Calculated properties

orthorhombic NbNiSi₄ [#38], at 4 GPa; GGA-PBE; a-axis length: 3.853 Å; unit-cell edge length b: 3.392 Å; unit-cell parameter c: 12.33 Å; theoretical density: 5.439 g/cm³; nearest-neighbor distance averaged over all atoms: 2.491 Å; average of the 10 shortest interatomic distances from the Nb site: 2.691 Å
CoNi3Si4 [R3], -1.5% biaxial strain in the (0001) plane; GGA-PBE; a-axis length: 6.265 Å; unit-cell parameter c: 7.838 Å; theoretical density: 6.495 g/cm³; nearest-neighbor distance averaged over all atoms: 2.341 Å; shortest Ni–neighbor distance in the first coordination shell: 2.340 Å; longest Ni–neighbour distance in the first coordination sphere: 2.794 Å
trigonal ordered InSe₀.₂₅S₀.₇₅ [#164]; r²SCAN+D3(BJ); a-axis length: 3.908 Å; unit-cell parameter c: 32.93 Å; theoretical density: 4.837 g/cm³; nearest-neighbor distance averaged over all atoms: 2.552 Å; shortest S–neighbor distance in the first coordination shell: 2.529 Å; longest S–neighbour distance in the first coordination sphere: 2.529 Å
SnGe9 [Imm2], at 2 GPa; GGA-PBEsol; a-axis length: 4.042 Å; unit-cell edge length b: 20.22 Å; unit-cell parameter c: 5.714 Å; theoretical density: 5.495 g/cm³; nearest-neighbor distance averaged over all atoms: 2.454 Å; shortest Sn–neighbor distance in the first coordination shell: 2.572 Å
KNaTiO3 [C2/c], -1.5% uniaxial strain along [010]; GGA-PBEsol; a-axis length: 5.784 Å; unit-cell edge length b: 10.82 Å; unit-cell parameter c: 5.455 Å; theoretical density: 3.097 g/cm³; nearest-neighbor distance averaged over all atoms: 2.060 Å; shortest Na–neighbor distance in the first coordination shell: 2.252 Å
W5GeSi9 [Fmm2], -1% biaxial strain in the (001) plane; GGA-PBE; a-axis length: 4.541 Å; unit-cell edge length b: 22.70 Å; unit-cell parameter c: 7.934 Å; theoretical density: 10.11 g/cm³; nearest-neighbor distance averaged over all atoms: 2.605 Å; shortest Si–neighbor distance in the first coordination shell: 2.592 Å
γ-TiCu [P4/nmm]; GGA-PBEsol; a-axis length: 3.076 Å; unit-cell parameter c: 5.843 Å; theoretical density: 6.690 g/cm³; nearest-neighbor distance averaged over all atoms: 2.565 Å [lab value: a = 3.108, c = 5.887 Å (γ, tetragonal); TiCu (amorphous): density 6.25 g/cm³]
monoclinic Hf₃ZrCN₃ [#6], [100] axis strained uniaxially by +0.8%; GGA-PBEsol; a-axis length: 5.471 Å; unit-cell edge length b: 3.152 Å; unit-cell parameter c: 5.449 Å; theoretical density: 12.03 g/cm³; nearest-neighbor distance averaged over all atoms: 2.261 Å; shortest C–neighbor distance in the first coordination shell: 2.253 Å